Calculated properties

| crystal | space group | method | bulk modulus B0 [GPa] | experiment |
|---|---|---|---|---|
| Pt2AgZn | P4/mmm | DFT (PBE) | 163 | - |
| ZnSnPAs | P3m1 | DFT (PBEsol) | 62 | - |
| SnIn2Ag4Sb | Pmm2, orthorhombic | PBE+D3 | 65 | - |
| Al3P2As | P3m1, trigonal | PET-MAD-S 1.6 (machine-learned potential) | 75 | - |
| Hf4C3N | Pm-3m | PET-OMat-S (machine-learned potential) | 246 | - |
| wurtzite CdTe | P63mc | DFT (PBE) | 35 | CdTe (phase not stated): bulk modulus 42.4 GPa (298 K, adiabatic, from measured elastic constants) |
| CuAl5Ir | P-6m2, hexagonal | SevenNet-0 (machine-learned potential) | 119 | - |
| Ti8Al2C3N3 | P3m1 | PET-OMat-S (machine-learned potential) | 178 | - |
| V6PN2 | P-31m | DFT (PBEsol) | 233 | - |
| rock-salt gallium(III) nitride | Fm-3m, cubic | DFT (PBE) | 208 | bulk modulus 208 GPa (rock salt, high-pressure phase, bulk sample, high-pressure X-ray diffraction) |
| trigonal tellurium | P3121, trigonal | PBE+D3 | 33 | bulk modulus 23.02 GPa (hexagonal) |
| Al5Co2Ru3 | C2/m, monoclinic | PET-OMat-S (machine-learned potential) | 186 | - |
| MgMn2B2 | Cmmm, orthorhombic | SevenNet-l3i5 (machine-learned potential) | 124 | - |
| ordered Mg2Ge0.5Si0.5O4 | C2/m, monoclinic | DFT (PBE) | 154 | - |
| GaIn6P7 | R3m, rhombohedral | GFN1-xTB (tight binding) | 69 | - |
| 2H-tungsten telluride | P63/mmc, hexagonal | r2SCAN+rVV10 | 40 | - |